At the ωB97M-V//ωB97X-D3(BJ) level, gaseous AuCl(N2) (name: chloro(dinitrogen)gold) shows a Au 6s share of the extra electron's orbital in the fragmented anion of 66 %, a Cl 3p share of the extra electron's orbital in the fragmented anion of 17 %, a Au 5d share of the extra electron's orbital in the fragmented anion of 4 %, a share of the extra electron's orbital in the fragmented anion that lies outside the free atoms' occupied shells of 10 % and a root-mean-square radius of the extra electron's orbital in the fragmented anion of 2.1 Å.